formula	space group	case	theory	remark	result
amorphous InGa3Zn2O8 capped with amorphous HfO2	-	mean line of the regular O atoms inside the amorphous InGa3Zn2O8 in a stack	HSE06 ΔSCF	one small model of the interface	core-level O 1s binding energy (from the valence band maximum of amorphous InGa3Zn2O8, calibrated to one measured line) 528.02 eV
a rearranged form of bare β-Ga2O3(010), after adsorbing 10.2 HBr per nm²	-	1.37 nm² cell	r2SCAN+rVV10	a rebuilt layer, which a real surface needn't reach	number of broken back bonds in the cell 14
a-InGaZnO4	-	In atom (neighbours O at 2.08, 2.10, 2.16, 2.20 and 2.25 Å; nearest metal Ga at 2.92 Å; 5.0 Å from the defect) at an O vacancy (charge +1; the missing O was bonded to 3 In; nearest metals In at 1.9 Å, In at 2.0 Å, In at 2.2 Å, Zn at 3.1 Å and In at 3.2 Å)	HSE06 on r2SCAN geometries	a learned potential made the glass; it may ionize in a larger cell; this form is never the stable one in HSE06	net s spin on the atom (in its PAW sphere) 0.004 electrons; net p spin on the atom (in its PAW sphere) 0.002 electrons; net d spin on the atom (in its PAW sphere) 0.000 electrons
P21/c monoclinic phase of ZrO2 with Gd dopants at 12.5% of cation sites and charge-neutralizing O vacancies at 3.12% of sites	-	+2% biaxial strain relative to the polar phase's (111) plane, lowest-energy orientation for this phase, one Zr28Gd4O62 SQS cell	r2SCAN+rVV10	-	mean Born effective charge of Gd 4.03 e; mean Born effective charge of Zr 5.25 e; mean Born effective charge of O -2.63 e
bare (111)-oriented silver surface	-	ordered monolayer of the carboxylic acid C5H10O2 (R-COOH → RCOO* + ½ H2, R = butyl), 2-molecule cell, 5.56 molecules/nm²	optB88-vdW on rev-vdW-DF2 geometries	not checked against measurements	reaction energy per molecule (from the uncoated surface and the gas, negative if favourable) -0.81 eV
titanium(III) nitride	Fm-3m	free-standing [100] NW (diameter 0.48 nm), 8-atom Ti4N4 repeat unit, axial transport at 300 K	RPBE on rescaled r2SCAN geometries	not checked against measurements	ballistic conductance (Fermi level shifted by -0.2 eV) 3.00 G₀; ballistic conductance (Fermi level shifted by -0.1 eV) 3.00 G₀; ballistic conductance (Fermi level shifted by +0.1 eV) 3.01 G₀; ballistic conductance (Fermi level shifted by +0.2 eV) 3.49 G₀
wurtzite AlN with La on 33.3% of the cation sites	-	(0001) film at -3% biaxial strain, one quasi-random Al32La16N48 cell, single domain	r2SCAN meta-GGA	not checked against measurements	piezoelectric constant e31 -0.88 C/m²; piezoelectric constant e15 -0.91 C/m²; piezoelectric constant e31,f of a clamped film -0.90 C/m²
gallium mononitride	-	Ge dopant on a Ga site neighboring a Ga monovacancy, charge -1, spin 1/2, about Cs symmetry, nucleus: N with 4 Ga at 1.94 to 1.97 Å, 2.97 Å from the atom with the most spin	PBEsol on HSE06 geometries	-	isotropic ¹⁴N hyperfine coupling a 3.22 MHz; axial ¹⁴N hyperfine coupling b (A∥ = a + 2b) 2.26 MHz; quadrupole coupling eQVzz/h of ¹⁴N 0.09 MHz; net spin on the atom (in its Voronoi cell) 0.042 electrons
gas-phase dissociative electron attachment e⁻ + Hf(NMe2)3(OH) → Hf(NMe2)2(OH) + NMe2⁻	-	-	r2SCAN-D4//ωB97X-D3(BJ)	not checked against measurements	thermochemical threshold energy at 0 K 3.42 eV
a-Si3N4 with 4.3 NH2/nm² and 4.3 NH/nm²	-	reaction N-H* + MoCl5 → N-MoCl4* + HCl at a full inhibitor layer of 1,2-ethanedithiol (bound by ethanedithiol + NH2* → C2H5S2* + NH3; 3.4 per nm²), less one molecule per cell,, 1.16 nm² periodic slab model	r2SCAN+rVV10	not checked against measurements; an unconfirmed saddle; its edge-sharing tetrahedra may be unusually reactive; one patch of a glass that a learned potential made; the reference layer relaxed to a lower form; the slab has a lower form	transition-state energy (relative to the separated reactants) -0.03 eV; activation barrier (from the adsorbed state) 1.30 eV; shift of the transition-state energy by the inhibitor (inhibited less uninhibited surface, each at its best site) 0.96 eV
Cu (111), bare	-	reaction SiMe2(nBu)(NMe2) → C8H20NSi* + H* (by C-H scission; SiMe2(nBu)(NMe2) = butyl(dimethylamino)dimethylsilane), 1.48 nm² periodic slab model	RPBE//r2SCAN+rVV10	not checked against measurements	reaction energy (from the separated reactants to the adsorbed products, with the surface annealed) 1.82 eV
isolated Mn adatom on Mo(110)	-	-	transition-state theory on r2SCAN+rVV10	this method missed its lab check on barriers	rate per path of hopping in the easiest direction (25 °C) 5.9e+07 s⁻¹; rate per path of hopping in the easiest direction (100 °C) 4.9e+08 s⁻¹; rate per path of hopping in the easiest direction (250 °C) 5.4e+09 s⁻¹; rate per path of hopping in the easiest direction (400 °C) 2.1e+10 s⁻¹
CO adsorbate on Al3Ti(110), Al-terminated	-	-	detailed balance with unit sticking on optB88-vdW//rev-vdW-DF2	the same calculation in rev-vdW-DF2 missed its lab check on binding energies	log10 of the desorption rate constant in s⁻¹ (200 °C) 3.2; log10 of the desorption rate constant in s⁻¹ (300 °C) 5.4; log10 of the desorption rate constant in s⁻¹ (400 °C) 6.8
3C-carborundum	-	O dopant on a C site neighboring a Si monovacancy, 3C phase, -1 charge state, spin-1/2 state, near-Cs symmetry	r2SCAN on HSE06 geometries	-	net spin on all the C atoms 0.97 electrons; net spin on all the O atoms 0.00 electrons; net spin on all the Si atoms 0.03 electrons
Hf(NMe2)4 adsorbed on bare β-Mo2N(001)	-	non-dissociative adsorption, θ = 0.69 nm⁻²	r2SCAN+rVV10	the surface is metastable, as it has a lower form	shortest bond from adsorbate Hf to surface Mo 2.92 Å; shortest bond from adsorbate N to surface Mo 2.25 Å; shortest bond from adsorbate Hf to surface N 2.28 Å; largest change in Hf-N bond length on adsorption 0.190 Å; largest change in C-N bond length on adsorption 0.026 Å; largest change in C-H bond length on adsorption 0.023 Å
MoF5 adsorbed on Si-terminated tetragonal MoSi2(112) precovered with 16.9 Si per nm²	-	1.24 nm² cell	rev-vdW-DF2	the surface itself rearranges; the layer rearranges into a lower form than its reference; an adsorbed state may be short-lived; a ligand has nearly left the adsorbed molecule; the layer has a lower arrangement that the search missed	shortest bond from adsorbate Mo to surface Si 2.53 Å; shortest bond from adsorbate F to surface Si 1.69 Å; longest Mo-F bond length within the adsorbate 2.48 Å
interstitial H in the subsurface of Al-terminated θ-CuAl2(001)	-	least tightly bound of 7 adsorbed H per cell (9.6 per nm²), incorporated at its most favorable site up to 2.15 Å into the slab, with the others kept on the surface	r2SCAN+rVV10 on rescaled rev-vdW-DF2 geometries	the same calculation in rev-vdW-DF2 missed its lab check on pure metals	energy relative to H on the surface 0.23 eV
baddeleyite-type hafnium dioxide	-	O monovacancy, O site surrounded by 3 Hf atoms averaging 2.08 Å away, m_tot(q = +2) = 0 μB, m_tot(q = +1) = 1 μB	DD-r2SCAN	-	transition level above valence band (+2/+1) 4.06 eV; transition level below conduction band (+2/+1) 2.52 eV
Al7InN8	Cm	Er dopant on an Al site, ordered alloy, Wyckoff position 2a, coordinated by 4 N at an average distance of 1.91 Å	DD-RSH-CAM	-	zero phonon line (electron capture at charge +1) 4.73 eV; relaxation energy (electron capture at charge +1) 0.66 eV; mean phonon energy (electron capture at charge +1) 66 meV; lower bound on the Huang Rhys factor (electron capture at charge +1) 10.1; classical barrier to nonradiative capture (electron capture at charge +1) 6.26 eV; emission peak if radiative (electron capture at charge +1) 4.07 eV
amorphous Al2O3 surface with an OH density of 7.2 nm⁻²	-	reaction [C2F3O2]* + Mo(CO)6 → [C2F3O2]Mo(CO)5* + CO at a full inhibitor layer of CF3COOH (bound by CF3COOH + OH* → C2O2F3* + H2O; 3.6 per nm²), less one molecule per cell,, 1.11 nm² periodic slab model	ωB97M-V//r2SCAN+rVV10	not checked against measurements; one patch of a glass that a learned potential made; the slab has a lower form	transition-state energy (relative to the separated reactants) 0.32 eV; activation barrier (from the adsorbed state) 1.44 eV; reaction energy (from the separated reactants to the adsorbed products) 0.22 eV; reaction energy (from the separated reactants to the separated products) 0.43 eV
surface step CH2C(C)CH(ads) → CH2CC(ads) + CH(ads) on CsCl-structured RuSi(110) with mixed Ru/Si termination	-	-	rev-vdW-DF2	not checked against measurements	reaction energy (each species adsorbed separately) 0.20 eV
the reaction HCOO* → CO2* + H* on Ru(10-11)	-	-	optB88-vdW//rev-vdW-DF2	the same calculation in rev-vdW-DF2 missed its lab check	activation barrier from the adsorbed reactant 0.72 eV
aq. Br2 oxidation of GeH2(OH)-SGeH3 (Ge-S bond, GeS2 cluster model)	-	extra explicit H2O: 3, etchant: 1 mol/L, path: alternative to lowest found, mechanism: multistep oxidation	LC-ωPBE-D3(BJ)/SMD//B3LYP-D4	this method missed its lab check; rough, as a constrained structure stands in for a saddle; the vibrations don't confirm a saddle	Gibbs energy barrier at 25 °C (largest rise from the reactants or any minimum reached first) 38.9 kJ/mol
NPV3	Cmcm	-	RPBE	not checked against measurements	ballistic conductance per area (across the (001) plane) 0.773 ×10¹⁵ S/m²; ballistic conductance per area (across the (100) plane) 0.769 ×10¹⁵ S/m²; ballistic conductance per area (across the (010) plane) 0.517 ×10¹⁵ S/m²; ballistic conductance per area (across the (110) plane) 0.748 ×10¹⁵ S/m²; ballistic conductance per area (across the (101) plane) 0.792 ×10¹⁵ S/m²; ballistic conductance per area (across the (011) plane) 0.703 ×10¹⁵ S/m²
the gas-phase reaction RuCpEt(CO)2 + SiH4 → RuCpH(CO)2 + SiH3Et	-	-	r2SCAN-D4//PBE0-D3(BJ)	not checked against measurements	reaction enthalpy at 298 K -59.5 kJ/mol
SiBr2I surface species on C54-TiSi2(131) with Si and Ti in the outermost layer (axis lengths a < b < c)	-	-	rev-vdW-DF2	some starts fell apart, so it may be short-lived	net Bader charge on the adsorbate -0.78 e; work function change on adsorption (one adsorbate per 1.11 nm²) 0.45 eV; highest harmonic wavenumber of the adsorbate 395 cm-1
a-InGaZnO (In:Ga:Zn = 4:2:3)	-	In atom (neighbours O at 2.06, 2.17, 2.18 and 2.31 Å; nearest metal Zn at 3.01 Å; 2.12 Å from the defect) with the most spin in its sphere at an O vacancy (charge +1; the missing O was bonded to 3 In and 1 Zn; nearest metals Zn at 2.0 Å, In at 2.1 Å, In at 2.5 Å, In at 3.0 Å and Zn at 3.6 Å)	r2SCAN meta-GGA	a learned potential made the glass; it may ionize in a larger cell; this form is never the stable one in HSE06	net s spin on the atom (in its PAW sphere) 0.077 electrons; net p spin on the atom (in its PAW sphere) 0.041 electrons; net d spin on the atom (in its PAW sphere) 0.008 electrons
reaction NH2I(g) → NHI(g) + H(g)	-	-	ωB97M-V//ωB97X-D3(BJ)	not checked against measurements	bond dissociation energy at 0 K 4.06 eV
Li2PdIn	F-43m	r2SCAN structure	HSE06 + Boltzmann transport with a constant mean free path	not checked against measurements	transverse orbital magnetoresistance Δρ/ρ (averaged over three axes, with field times mean free path at 100 T nm) 0.44 %; transverse orbital magnetoresistance Δρ/ρ (averaged over three axes, with field times mean free path at 1000 T nm) 18 %; longitudinal orbital magnetoresistance Δρ/ρ (averaged over three axes, with field times mean free path at 100 T nm) 0.17 %; longitudinal orbital magnetoresistance Δρ/ρ (averaged over three axes, with field times mean free path at 1000 T nm) 6.1 %
an isolated pair of neutral Zr and Sn atoms	-	lowest electronic state found, relative to the separate atoms	scalar-relativistic LDA	not checked against measurements	interaction energy (0.3 Å apart) 11630.9 eV; interaction energy (0.35 Å apart) 7984.6 eV; interaction energy (0.4 Å apart) 5490.2 eV; interaction energy (0.45 Å apart) 3902.3 eV; interaction energy (0.5 Å apart) 2876.8 eV; interaction energy (0.6 Å apart) 1661.2 eV
gaseous TaOI	-	name: iodooxotantalum	binary-encounter-Bethe (BEB) theory on Hartree-Fock orbitals with an ωB97M-V threshold	not checked against measurements; Hartree-Fock's electronic state may differ from DFT's; a ground state's spin is unsure	electron-impact ionization rate coefficient (Maxwellian electrons, kT = 2 eV) 6.3e-16 m³/s; electron-impact ionization rate coefficient (Maxwellian electrons, kT = 3 eV) 4.1e-15 m³/s; electron-impact ionization rate coefficient (Maxwellian electrons, kT = 5 eV) 2.2e-14 m³/s; electron-impact ionization rate coefficient (Maxwellian electrons, kT = 10 eV) 9.6e-14 m³/s
otherwise clean Si(001)-2×1 at ε∥ = +1.5%	-	reaction SiH3* → SiH2* + H* (decomposition of an adsorbed fragment; the group's H moves to a surface Si atom that is three or more bonds from its site, and its Si atom bonds to a surface Si atom that is two bonds from its site) at the two atoms of one dimer (Si-SiH3 and Si-H), 2.44 nm² simulation cell	r2SCAN+rVV10	this method missed its lab check on barriers; a bare dimer is flat rather than buckled in some state; a lower path may exist; a spin crossing wasn't calculated; on this stretched face a flat dimer may be lower	activation barrier 0.88 eV; reverse barrier 1.61 eV